At the r²SCAN level, rock-salt KBr shows an a of 6.609 Å. Measurements on it find a = 6.6 Å (NaCl type, 298 K).

According to optPBE-vdW, a (11-20) slab of Au3AgZn4 in R-3m, #166 (film thickness 6.6 Å) has an average DOS within approximately ±0.2 eV of the Fermi level of 0.297 states/eV per atom.

According to r2SCAN+D3(BJ), cadmium on the germanium site in kesterite Cu2ZnGeS4 in I-4, #82 (1/4 substitution) (remark: doubtful: the moment doesn't fit the electron count, so bands are partly filled on this k-mesh) has a net spin magnetisation per cell of 0.592 μB and a maximum site-projected spin moment of 0.043 μB.

According to PET-OMat-S (machine-learned potential), MnPdPt4 in C2/m, #12 (remark: not the ground state) has a Hill-averaged shear modulus G_H of 55.63 GPa, a VRH-averaged elastic modulus E of 148.1 GPa, an ω_max(Γ) of the simulation cell of 200.9 cm⁻¹, an excess enthalpy over a mechanical mixture of C2/m MnPt5 and C2/m MnPd5 of -0.446 meV/atom, a ν_VRH of 0.331 and a longitudinal acoustic velocity (polycrystalline average) of 3.588 km s⁻¹.

According to r2SCAN+D3(BJ), a free-standing 2D crystal of PbCdI4 in C2/m, #12 (1-layer slab) has an electron band mass of 0.75 m_e.

According to r²SCAN, a (10-10) slab of Y3CuAl5 (thickness: approx. 12 Å, indexing: ordered cell, substitution: La for outermost Y) has a calculated band-gap energy of 0.00 eV.

According to PBEsol, Li2TlAsSe3S in Cm has a longitudinal acoustic velocity (polycrystalline average) of 2.995 km s⁻¹, a polycrystalline shear wave velocity of 1.616 km s⁻¹ and a Debye temperature from elastic constants of 187.2 K.

According to PBEsol+D3, sulfur on the phosphorus site (site 3 of 4) in InAl6P4As3 in R3m, #160 (1/12 substitution) (remark: doubtful) has a net spin magnetisation per cell of 0.434 μB and a maximum site-projected spin moment of 0.043 μB.

According to r²SCAN, a neutral carbon self-interstitial in Ta3MoC2 in P3m1, #156 (24-atom cell, chemical potentials of the pure elements) has a defect formation enthalpy ΔH_f of 0.05 eV.

At the PET-MAD-S 1.6 (machine-learned potential) level, ScTiIr in P-62m, #189 shows a Hill-averaged shear modulus G_H of 26.87 GPa, a VRH-averaged elastic modulus E of 74.89 GPa, a C11 of 145.1 GPa, a C12 of 115.9 GPa, a C13 of 92.69 GPa and a C33 of 163.8 GPa.

At the HISS level, a (010) slab of Ni2AlP in P2_1/c, #14 (film thickness 13.6 Å) shows a workfunction of 4.84 eV.

According to PET-OMat-S (machine-learned potential), the neutral tellurium vacancy (next to 3 Cd and 3 Sn) in Cd4SnS3Te2 in Cm, #8 (30-atom cell, chemical potentials of the pure elements) has a defect formation enthalpy ΔH_f of 0.92 eV.

According to r2SCAN+D3(BJ), a free-standing 2D crystal of VTeI in P2_1/m, #11 (1-layer slab) has an energy of cleavage of 0.31 J/m^2.

At the r2SCAN+D3(BJ)-ATM level, a (001) slab of Sc4CSn2 in I4/mmm, #139 (film thickness 7.4 Å) shows an E_vac − E_CBM of 3.47 eV.

At the r2SCAN+SOC level, antimony on the tellurium site (next to 4 Ag and 2 Bi) in Ag3BiTe4 in C2/m, #12 (1/12 substitution) shows an average DOS within approximately ±0.4 eV of the Fermi level of 0.427 states/eV per atom.

According to HSE06, a (100) slab of RhPt2Zn in I4/mmm, #139 (film thickness 7.7 Å) has an average DOS within approximately ±0.2 eV of the Fermi level of 0.433 states/eV per atom, a spin polarization ratio near the Fermi energy of -17.51 % and a maximum site-projected spin moment of 0.797 μB.

According to PBEsol, a neutral platinum self-interstitial in Sc6PtBi2 in P31m, #157 (27-atom host supercell) has an average DOS within approximately ±0.4 eV of the Fermi level of 1.008 states/eV per atom.

At the BLYP level, Y3ZrO in Pm-3m, #221 shows an average DOS within approximately ±0.4 eV of the Fermi level of 1.137 states/eV per atom.

At the LAK level, Li2SnS2Se in Cmc2_1, #36 shows a calculated band-gap energy of 2.77 eV.

At the AIREBO (force field) level, a neutral carbon vacancy (site 4 of 4) in M-carbon (C) (32-atom cell, chemical potentials of the pure elements) shows a defect formation enthalpy ΔH_f of 5.90 eV.

According to r²SCAN, calcium on the silver site in delafossite AgInO2 in R-3m, #166 (1/7 substitution) has a substitution energy E_sub of -3.16 eV.

At the r2SCAN+SOC level, the (10-10) surface of HfNbCSn in P63mc (8.4 Å film) (remark: doubtful: it includes the strain energy of another functional's geometry) shows a surface energy σ of 2.38 J/m^2.

According to LDA, a (10-10) slab of CaCu2Si in R-3m, #166 (film thickness 4.7 Å) (remark: doubtful: it includes the strain energy of another functional's geometry) has a surface energy σ of 1.33 J/m^2.

At the PET-OMat-S (machine-learned potential) level, nickel on the cobalt site (12-fold site) in GdCo9Si2 in I4_1/amd, #141 (1/18 substitution) shows a substitution energy E_sub of -0.23 eV.

According to r²SCAN, a (100) slab of Nb2RhCo2 in P4/mbm, #127 (film thickness 10.1 Å) has a surface energy σ of 2.87 J/m^2.

At the r²SCAN level, Se substituting for Cl in Cs2NaYCl6 in Fm-3m (1 in 24) shows a net spin magnetisation per cell of 1 μB and a maximum site-projected spin moment of 0.664 μB.

According to r²SCAN, a neutral Ba vacancy in BaTiO3 in Pm (30-atom cell) has a net spin magnetisation per cell of 2 μB and a maximum site-projected spin moment of 0.226 μB.

According to rev-vdW-DF2, the neutral tin vacancy (site 3 of 4) in SnGeSSe in Pm, #6 (32-atom host supercell) has an average displacement of first-nearest-neighbor atoms away from the defect site of 0.309 Å and a maximum host-atom displacement of 1.125 Å.

According to rigid-ion Morse (force field), the (001) surface of Sr4CaO5 in I4/m (7.6 Å film) has a surface energy σ of 0.61 J/m^2.

At the HSE06 level, a (110) slab of Sc5RhIn4 in P4/mmm, #123 (film thickness 8.9 Å) (remark: doubtful) shows an average DOS within approximately ±0.2 eV of the Fermi level of 0.448 states/eV per atom and a spin polarization ratio near the Fermi energy of -3.69 %.

At the HSE06 level, a (101) slab of rutile VO2 in P4_2/mnm, #136 (film thickness 7.2 Å) shows a magnetization M of 0.33 μB/atom.

At the HSE06+D3 level, Te4BiAs3Cl4 in Cm, #8 shows a calculated band-gap energy of 1.56 eV.